PtSeTe (space group P3m1, #156), P substitutional on Te, 1 in 9 / PBE / substitution energy: 0.17 eV
theta-Al2Cu (space group I4/mcm) / AM05 (remark: doubtful: it includes the strain energy of another functional's geometry) / formation energy: -0.13 eV per atom [measured: formation enthalpy = -40.2 kJ/mol (θ)]
Y2Al3SnSi (space group Cm, #8), In substitutional on Sn, 1 in 4 / SevenNet-0 (machine-learned potential) / substitution energy: 0.28 eV
lanthanum yttrium oxide (LaYO3) (space group P3m1, #156), neutral La antisite on the Y site, 30-atom cell / LDA / mean outward shift of the defect site's first shell of neighbours: 0.075 Å / largest shift of a host atom: 0.087 Å
ordered GeSe0.5S0.5, freestanding sheet / PBEsol / ionization potential: 4.42 eV
Sc3Ga2N5 (space group C2/m), (001) surface, 19.7 Å film / PBE / theoretical smallest direct gap: 1.167 eV
Ti2ZnSn (110) surface (space group Pmmm, #47), 11.8 Å film / PET-OMAD-S (machine-learned potential) / surface energy: 1.33 J/m²
Cu3Sn, (0001) film, about 8 Å thick, with Ga for the outermost Sn / PBEsol / work function: 4.80 eV
PdAg3 (100) surface (space group I4/mmm, #139), 10.3 Å film / revPBE / density of states within about 0.2 eV of the Fermi level: 0.288 states/eV per atom
HfAgGa2 (space group P4/mmm) / LAK / density of states within about 0.4 eV of the Fermi level: 0.310 states/eV per atom
SnSi2C3 (space group P3m1, #156), neutral Si antisite on the Sn site, 54-atom cell / PBEsol / mean outward shift of the defect site's first shell of neighbours: -0.187 Å / largest shift of a host atom: 0.205 Å
VW2, (001) film, about 13 Å thick ({110} on the underlying cubic axes) / PBEsol / density of states within about 0.2 eV of the Fermi level: 0.695 states/eV per atom
Ge5Sn (space group I-4m2) / PBEsol / formation energy: 0.03 eV per atom
IrNi2Au (space group Pmmm), (110) surface, 6.5 Å film / PBE / mean distance to the nearest neighbour: 2.552 Å / distance between the film's outermost nuclei: 4.664 Å / shortest distance between two atoms: 2.460 Å
ZnCdHg10Te12 (space group P1, #1) / rev-vdW-DF2 / volume: 31.6 Å³ per atom
Na2Au2PbGe (space group Cm, #8), neutral B in an interstitial position, 24-atom cell / PBE / largest shift of a host atom: 0.404 Å